Crystal, Symmetry, Theory, Remark, Result
CoPdO2, C2/m, r2SCAN+U, -, maximum local moment m_max 2.56 Bohr magnetons; μ_0M_s 0.00 T; min(E_non-FM) − E_FM -13 meV per magnetic atom
ErCl2, R3m, r2SCAN+D4, 4f moments left out, maximum local moment m_max 0.29 Bohr magnetons; μ_0M_s 0.00 T; min(E_non-FM) − E_FM -4 meV per magnetic atom
Co₃PdPt₂, No. 193, r2SCAN meta-GGA, -, maximum local moment m_max 2.16 Bohr magnetons; μ_0M_s 1.02 T; spin polarization ratio at the Fermi energy (absolute value) 69 %; min(E_non-FM) − E_FM 72 meV per magnetic atom
Sc2FeIr, Fm-3m, r2SCAN meta-GGA, -, maximum local moment m_max 2.34 Bohr magnetons; μ_0M_s 0.00 T; spin polarization ratio at the Fermi energy (absolute value) 0.00 %; min(E_non-FM) − E_FM -188.6 meV per magnetic atom